First-principles data

SG4 run on Ti5Te (Cmmm) finished: formation energy = -0.25 eV/atom
HSE06 run on Ge2Se3S (Fmm2) finished: formation energy = 0.04 eV/atom